DFT results

Mg2Mo3O8 (space group P63mc) by r2SCAN+U → gravimetric capacity when filled with Li 57 mAh/g
As₅La₆Te(131) slab (space group C2/m) by r2SCAN+rVV10 → work function φ 3.19 eV
Sc6CdTe2 (space group P-62m) by r2SCAN+rVV10 → bulk modulus 75 GPa
aragonite (calcium carbonate), (210) slab by r2SCAN+rVV10 → E_vac − E_VBM 5.89 eV
stannite Cu₂SiTe₄Zn(001) slab by r2SCAN+rVV10 (remark: edges about 0.3 eV deeper on a face of like energy) → electron affinity (semilocal DFT) 3.96 eV, ionization potential (semilocal DFT) 4.46 eV
MgB2O4 (space group C2/c) by hybrid DFT (HSE06) → computed energy gap 8.81 eV
C₂HfN₄Zr₅ (space group C2/m), spin-unpolarized by DFT (r2SCAN) → E_f -1.67 eV per atom
calcite-type indium borate (space group R3̄c) by DFT (r2SCAN) → E_f -2.29 eV per atom
CaAg2Cd9 (space group I41/amd) by DFT (r2SCAN) → mean atomic volume 21.9 A^3/atom
O₄VZr (space group P2/c) by r2SCAN+U → mean atomic volume 10.4 A^3/atom
pentatitanium trisilicide (Ti₅Si₃) (space group P6₃/mcm), C in an interstitial position by DFT (r2SCAN) → binding energy (BE) of one additional C atom 1.93 eV, V(host + one C atom) − V(host) -0.2 Å3, change in total magnetization of the cell upon insertion of one C atom 0.00 μ_B
YFe5Al7 (space group Imm2) by DFT (r2SCAN) → √⟨v_F²⟩ 3.68 10⁵ m/s, intraband plasma frequency for a-axis polarisation 2.29 eV, ωp,b 2.89 eV, ωp,c 3.76 eV
α-MnMoO4-type chromium vanadate(100) slab, on: anion by r2SCAN+U → E_ads(H) on an anion -0.31 eV
Ge₃LaMo(112̄0) slab (space group P6₃/mmc) by DFT (r2SCAN) → work function φ 4.23 eV
Lu4AlN3 (space group P63/mmc), (0001) surface by DFT (r2SCAN) → surface energy per unit area 1.69 J m⁻²
Cs2MgF4 (space group I4/mmm) by r2SCAN+rVV10 → crystal density 4.85 g/cm^3, energy above the convex hull of competing phases -4 meV/atom, atomisation energy per atom 4.39 eV per atom
SrBi2Te4 (space group R-3m) by hybrid DFT (HSE06) → E_f -0.71 eV per atom
chalcopyrite copper gallium sulfide(110) slab by r2SCAN+D3 → ionization potential (semilocal DFT) 5.34 eV, electron affinity (semilocal DFT) 4.00 eV
GaMo₈O₃₂Zr₇ (space group C2) by r2SCAN+U → mean atomic volume 10.5 A^3/atom
MgO₁₀V₄ (space group P2₁/m) by hybrid DFT (HSE06) → computed minimum direct band gap 2.16 eV
tetragonal yttrium dicarbide(110) slab by DFT (PBEsol) → surface energy per unit area 0.77 J m⁻²
Na₂Mn₂C₁₂O₁₂·2H₂O (space group P2₁/c) by DFT (r2SCAN) → largest atom-resolved magnetic moment 4.21 μ_B, magnetization 0.00 T, magnetic energy difference ΔE = E_other − EFM (lowest-energy other order) -4 meV per magnetic atom
ordered CdSe₀.₂S₀.₈ (space group R3m) by DD-RSH-CAM with spin-orbit coupling → computed excess of the smallest direct bandgap over the fundamental bandgap at the DD-RSH-CAM level 0.00 eV
RbNaS (space group P4/nmm) by hybrid DFT (HSE06) → computed minimum direct band gap 3.45 eV, bandgap calculated with spin–orbit coupling (SOC) 3.34 eV
FeZn (space group Pm3̄m), spin-unpolarized by DFT (r2SCAN) → E_f 0.65 eV per atom
BGaIr₂ (space group Cmcm) by DFT (r2SCAN) → net spin moment 0.00 μ_B/atom
F₆GaMnRb (space group Pnma) by DFT (r2SCAN) → E_f -3.00 eV per atom
Au₃Rh₃Sc₂ (space group Pmmm) by r2SCAN+rVV10 → modulus of rigidity 77 GPa, tensile modulus 203 GPa
gamma-CuTi(001) slab by DFT (r2SCAN) → r2SCAN-calculated energy of nondissociative adsorption of H₂O -0.43 eV
Ag₂CdSeSiTe₃ (space group Cm) by r2SCAN+rVV10 → crystal density 5.77 g/cm^3, energy above the convex hull of competing phases 41 meV/atom, atomisation energy per atom 3.07 eV per atom
BiP₅(100) slab (space group P2₁/m) by r2SCAN+rVV10 → E_vac − E_VBM 4.38 eV
Mo₅Ta₂ (space group R3̄m) by DFT (r2SCAN) → modulus of rigidity 112 GPa, tensile modulus 293 GPa